Simulation summary

crystal	space group	theory	result
Rb4Y3PaSe8	#166	r²SCAN+rVV10	Fermi-level density of states 0.40 per eV per atom
Ba2MnTe3	Cmcm	HSE06	computed minimum vertical gap between the valence and conduction bands 2.21 eV; computed energy gap including spin-orbit interaction 1.92 eV
Zr6MoRu5	#65	r2SCAN	computed E_g 0.0 eV
Ta4Ru5Ge	#123	r2SCAN	reflectance at a wavelength of 450 nm 55 %; reflectance at a wavelength of 550 nm 51 %; reflectance at a wavelength of 633 nm 49 %; reflectance at a wavelength of 650 nm 49 %